{"formula": "cubic TiS2", "sg": "Fd-3m", "case": "+2.25% biaxial strain in the (001) plane", "xc": "PET-OMAD-S+D3(BJ) (machine-learned potential)", "E(ε) − E(0) [meV atom⁻¹]": 4.191, "mean biaxial stress (tension positive) [GPa]": 1.669}
{"formula": "CdZnTe2", "sg": "No. 156", "case": "+1.6% axial strain along [1-100] at fixed cross-section", "xc": "SevenNet-l3i5 (machine-learned potential)", "E(ε) − E(0) [meV atom⁻¹]": 1.442, "axial stress under uniaxial loading (tensile positive) [GPa]": 0.868}
{"formula": "CsCdClI2", "sg": "Pmmm", "case": "+0.5% biaxial strain in the (010) plane", "xc": "PBE", "E(ε) − E(0) [meV atom⁻¹]": 0.114, "mean biaxial stress (tension positive) [GPa]": 0.157}
{"formula": "w-BN", "case": "(0001) plane strained biaxially by -0.75%", "xc": "GFN1-xTB (tight binding)", "E(ε) − E(0) [meV atom⁻¹]": 2.244, "mean biaxial stress (tension positive) [GPa]": -8.247}
{"formula": "Ga4PAsSb2", "sg": "Cm", "case": "-0.8% biaxial strain in the (001) plane", "xc": "SevenNet-0 (machine-learned potential)", "E(ε) − E(0) [meV atom⁻¹]": 0.698, "mean biaxial stress (tension positive) [GPa]": -0.553}
{"formula": "SiO2", "sg": "C2/c", "case": "-2.25% biaxial strain in the (001) plane", "xc": "non-SCC DFTB (tight binding)", "E(ε) − E(0) [meV atom⁻¹]": 3.135, "mean biaxial stress (tension positive) [GPa]": -1.597}
{"formula": "Ru4GeSi3", "sg": "No. 146", "case": "+3% [0001] uniaxial strain", "xc": "PBEsol", "E(ε) − E(0) [meV atom⁻¹]": 11.59, "axial stress under uniaxial loading (tensile positive) [GPa]": 9.311}
{"formula": "WS2", "sg": "P63/mmc", "case": "-3% biaxial strain in the (0001) plane", "xc": "PBE+D3(BJ)", "E(ε) − E(0) [meV atom⁻¹]": 32.07, "mean biaxial stress (tension positive) [GPa]": -10.22}
{"formula": "C54 TiSi2", "sg": "No. 70", "case": "(001) plane strained biaxially by +2%", "xc": "PET-OMat-S (machine-learned potential)", "E(ε) − E(0) [meV atom⁻¹]": 9.371, "mean biaxial stress (tension positive) [GPa]": 5.152}
{"formula": "Sr2TiRuO6", "sg": "No. 87", "case": "(001) plane strained biaxially by +1%", "xc": "MACE-MPA-0 (machine-learned potential)", "E(ε) − E(0) [meV atom⁻¹]": 1.798, "mean biaxial stress (tension positive) [GPa]": 2.290}
{"formula": "Ta2Nb2C3Si", "sg": "No. 160", "case": "-1.5% [0001] uniaxial strain", "xc": "MACE-MPA-0 (machine-learned potential)", "E(ε) − E(0) [meV atom⁻¹]": 1.821, "axial stress under uniaxial loading (tensile positive) [GPa]": -2.982}
{"formula": "GaAl2As3", "sg": "P3m1", "case": "+0.5% biaxial strain in the (0001) plane", "xc": "PBEsol", "E(ε) − E(0) [meV atom⁻¹]": 0.559, "mean biaxial stress (tension positive) [GPa]": 0.783}
{"formula": "Cd2SeTe", "sg": "P3m1", "case": "+1.5% biaxial strain in the (0001) plane", "xc": "PBE", "E(ε) − E(0) [meV atom⁻¹]": 2.953, "mean biaxial stress (tension positive) [GPa]": 1.022}
{"formula": "Ga5N2P2As", "sg": "No. 160", "case": "-2% [0001] uniaxial strain", "xc": "PET-MAD-S 1.6 (machine-learned potential)", "E(ε) − E(0) [meV atom⁻¹]": 4.383, "axial stress under uniaxial loading (tensile positive) [GPa]": -4.077}
{"formula": "Sc2AlGaO6", "sg": "No. 8", "case": "under biaxial strain of +2.4% in the (010) plane, other dimensions fixed", "xc": "PBE", "E(ε) − E(0) [meV atom⁻¹]": 14.48, "mean biaxial stress (tension positive) [GPa]": 8.526}
{"formula": "Sn2Si3Ge5", "sg": "I-4m2", "case": "-2.4% uniaxial strain along [110], other dimensions held", "xc": "SevenNet-l3i5 (machine-learned potential)", "E(ε) − E(0) [meV atom⁻¹]": 4.607, "axial stress under uniaxial loading (tensile positive) [GPa]": -2.525}
{"formula": "m-ZrO2", "case": "(001) plane strained biaxially by -1.5%", "xc": "PBEsol", "E(ε) − E(0) [meV atom⁻¹]": 6.696, "mean biaxial stress (tension positive) [GPa]": -6.080}
{"formula": "VCrSe2", "sg": "No. 12", "case": "+1.2% [010] uniaxial strain", "xc": "PET-OMat-S (machine-learned potential)", "remark": "doubtful", "E(ε) − E(0) [meV atom⁻¹]": 0.664, "axial stress under uniaxial loading (tensile positive) [GPa]": 0.961}
{"formula": "Li2TaNbO6", "sg": "No. 148", "case": "+1% [1-100] uniaxial strain", "xc": "SevenNet-0 (machine-learned potential)", "E(ε) − E(0) [meV atom⁻¹]": 0.603, "axial stress under uniaxial loading (tensile positive) [GPa]": 1.770}
{"formula": "lonsdaleite Ge", "case": "under biaxial strain of +3.6% in the (0001) plane, other dimensions fixed", "xc": "LDA", "E(ε) − E(0) [meV atom⁻¹]": 30.21, "mean biaxial stress (tension positive) [GPa]": 5.653}
{"formula": "GaBS2", "sg": "P-6m2", "case": "-1.2% biaxial strain in the (0001) plane", "xc": "rev-vdW-DF2", "E(ε) − E(0) [meV atom⁻¹]": 3.544, "mean biaxial stress (tension positive) [GPa]": -2.694}
{"formula": "ZrGa2-type TiAl2", "case": "(001) plane strained biaxially by -1.2%", "xc": "EAM (force field)", "E(ε) − E(0) [meV atom⁻¹]": 2.868, "mean biaxial stress (tension positive) [GPa]": -2.367}
{"formula": "TiNbO4", "sg": "No. 119", "case": "+1.5% [001] uniaxial strain", "xc": "MACE-MPA-0 (machine-learned potential)", "E(ε) − E(0) [meV atom⁻¹]": 0.968, "axial stress under uniaxial loading (tensile positive) [GPa]": 1.663}
{"formula": "orthorhombic BaPbO3", "case": "+0.5% [100] uniaxial strain", "xc": "PET-OMAD-S (machine-learned potential)", "E(ε) − E(0) [meV atom⁻¹]": 0.162, "axial stress under uniaxial loading (tensile positive) [GPa]": 0.664}
{"formula": "tiemannite (HgSe)", "case": "(001) plane strained biaxially by +4.5%", "xc": "PBEsol", "E(ε) − E(0) [meV atom⁻¹]": 12.43, "mean biaxial stress (tension positive) [GPa]": 1.542}
{"formula": "TiSSe", "case": "sheet, -1.2% biaxial strain in its plane", "xc": "PET-OMAD-S (machine-learned potential)", "E(ε) − E(0) [meV atom⁻¹]": 2.307, "mean in-plane 2D stress (positive = tensile) [N/m]": -0.950}
{"formula": "MnCoSb2As2", "sg": "No. 6", "case": "+5.4% [010]/[001] shear strain", "xc": "MACE-MPA-0 (machine-learned potential)", "E(ε) − E(0) [meV atom⁻¹]": 8.253, "shearing stress [GPa]": 2.647}
{"formula": "ZrTi3O8", "sg": "No. 8", "case": "under biaxial strain of +3% in the (010) plane, other dimensions fixed", "xc": "CHGNet 0.3.0 (machine-learned potential)", "E(ε) − E(0) [meV atom⁻¹]": 20.55, "mean biaxial stress (tension positive) [GPa]": 7.881}
{"formula": "Ga8SnGeO16", "sg": "No. 2", "case": "under biaxial strain of -3% in the (010) plane, other dimensions fixed", "xc": "PBEsol", "remark": "doubtful: two programs disagree under PBEsol", "E(ε) − E(0) [meV atom⁻¹]": 29.12}
{"formula": "Mo2Te3S", "case": "sheet, +1.2% biaxial strain in its plane", "xc": "PBEsol", "E(ε) − E(0) [meV atom⁻¹]": 3.335, "mean in-plane 2D stress (positive = tensile) [N/m]": 1.405}
{"formula": "rutile WO2", "sg": "P42/mnm", "case": "+1.2% biaxial strain in the (001) plane", "xc": "PET-OMAD-S (machine-learned potential)", "E(ε) − E(0) [meV atom⁻¹]": 5.582, "mean biaxial stress (tension positive) [GPa]": 6.969}
{"formula": "Sr2CaTi2O7", "sg": "I4mm", "case": "+2.25% biaxial strain in the (100) plane, other dimensions held", "xc": "PET-MAD-S 1.6 (machine-learned potential)", "E(ε) − E(0) [meV atom⁻¹]": 13.61, "mean biaxial stress (tension positive) [GPa]": 7.211}